According to rev-vdW-DF2, W–Br bond cleavage in WBr* on Si-terminated tetragonal WSi<sub>2</sub>(112) precovered to 14.5 Si per nm² (surface cell area 1.24 nm²) (remark: the barrier may be too high, as the path starts above the reactants' lowest state; the search may have missed a lower arrangement of the layer) has a W-Br distance in the transition state (breaking bond) of 3.12 Å, a magnitude of the transition state's imaginary frequency (rigid slab) of 18 cm-1, a net Bader charge on the adsorbate in the transition state of -0.41 e and a zero-point correction to the forward barrier of 0.00 eV.